Computed values

According to SevenNet-l3i5 (machine-learned potential), the (100) surface plane of V-Au compound VAu3 (space group P4/nmm) (4.7 Å thick) has a surface energy of 1.26 J/m2.

At the WC level, the Li_Ag defect in Mo-Ag compound Mo7Ag (space group C2/m) (1/4 substitution) shows a density of states within about 0.4 eV of the Fermi level of 0.734 states/eV per atom.

At the r2SCAN meta-GGA level, the (100) surface of Ag2Sn (space group I4/mmm) (9.1 Å film) shows a surface energy of 0.66 J/m2.

According to HSE06 hybrid DFT, the Ta-V-Rh-Ni compound Ta3V3RhNi (space group R3) has a volume of 14.7 Å³/atom.

At the r²SCAN+rVV10 level, a sheet of MnS6F2 (space group C2/m) (2 layers) (remark: not the ground state) shows a net magnetic moment of 0.56 μB/atom.

At the HSE06 hybrid DFT level, the (110) surface plane of Sc-Ru-Cu compound Sc8RuCu2 (space group C2/m) (8.9 Å thick) (remark: doubtful: it includes the strain energy of another functional's geometry) shows a surface energy of 1.58 J/m2.

At the r2SCAN meta-GGA level, strontium lead sulfide (Sr4PbS5) (space group I4/m) (remark: doubtful) shows a mean electron effective mass of 0.46 m_e.

At the GGA-PBEsol level, a neutral Mo vacancy in V6MoAl (space group Pm-3) (32-atom cell, from the pure elements) shows a formation energy of 3.10 eV.

According to MACE-MPA-0 (machine-learned potential), the neutral V_Ti defect (site 3 of 3) in zirconium titanium nitride (Zr5Ti3N8) (space group P2/m) (pure-element reservoirs, 32-atom supercell) has a formation energy of 3.42 eV.

According to rVV10, the Bi_V defect (site 2 of 2) in Mo2V2S3Se5 (space group Pm) (1/4 substitution) has a density of states within about 0.4 eV of the Fermi level of 0.542 states/eV per atom, a spin polarisation near the Fermi level of 6.98 % and a largest spin moment on one atom of 0.729 μB.

According to vdW-DF2, the Hf_Ti defect in magnesium scandium titanium sulfide (MgScTiS4) (space group Imma) (1/4 substitution) has a density of states within about 0.4 eV of the Fermi level of 0.356 states/eV per atom, a spin polarisation near the Fermi level of 65.20 %, a net spin moment of the cell of 3.752 μB and a largest spin moment on one atom of 0.975 μB.

According to N12, the (100) surface plane of calcium platinum aluminum silicide (CaPt2AlSi) (space group P4/nmm) (12.4 Å thick) has a density of states within about 0.2 eV of the Fermi level of 0.504 states/eV per atom.

At the HSE06 hybrid DFT level, the Ba-Au-Ga-Al compound BaAu2GaAl (space group P4/nmm) shows a calculated band gap of 0.00 eV.

According to r2SCAN meta-GGA, the (100) surface plane of nickel zinc arsenide (Ni5Zn2As) (space group I4/mmm) (9.0 Å thick) has a mean distance to the nearest neighbour of 2.430 Å, a distance between the film's outermost nuclei of 7.473 Å and a shortest distance between two atoms of 2.341 Å.

At the GGA-PBEsol level, the CaZnAsH(11-20) surface (space group R-3m) (4.1 Å thick) shows an ionization energy of 4.52 eV.

According to rev-vdW-DF2, a (110)-oriented slab of Ti-W-Ir compound Ti3WIr2 (approximately 9 Å thick, {110} in cubic notation, with cobalt replacing the outermost iridium) has a density of states within about 0.2 eV of the Fermi level of 1.011 states/eV per atom.